Q: What does r²SCAN+rVV10//rev-vdW-DF2 give for Al(CH<sub>3</sub>CH(CH<sub>3</sub>)O)(CH<sub>3</sub>)<sub>2</sub>/γ-TiAl(110) (Al termination) (remark: the same calculation in rev-vdW-DF2 missed its lab check; the slab's lower magnetic state isn't used)?
A: The adsorbate binding energy (negative = attractive) is -2.16 eV and the energy of formation from Al(s), CH<sub>4</sub>(g), H<sub>2</sub>O(g) and H<sub>2</sub>(g) is 0.82 eV.

Task: estimate the r²SCAN+rVV10 result for O<sub>3</sub> adsorbed on hydroxylated anatase TiO<sub>2</sub>(001) with 4.7 × 10¹⁴ terminal OH per cm² (molecular adsorption, coverage 0.78 nm⁻²) (remark: not checked against measurements; the real surface's reconstruction is left out).
Answer: electronic adsorption energy ΔE<sub>ads</sub>, exothermic negative -0.41 eV

Q: What does r²SCAN+rVV10 give for MoO<sub>2</sub>Cl<sub>2</sub> adsorbed at the bare (100) facet of TiN (molecular adsorption, coverage 0.86 nm⁻²) (remark: this method missed its lab check)?
A: The electronic adsorption energy ΔE<sub>ads</sub>, exothermic negative is -4.87 eV.

Task: estimate the ωB97M-V//r²SCAN+rVV10 result for bis(N,N'-diisopropylacetamidinato)iron adsorbed on α-cristobalite SiO2(101) with 4.9 single silanols per nm² (molecular adsorption, coverage 0.61 nm⁻²) (remark: the same calculation in r2SCAN+rVV10 missed its lab check).
Answer: electronic adsorption energy ΔE<sub>ads</sub>, exothermic negative -1.35 eV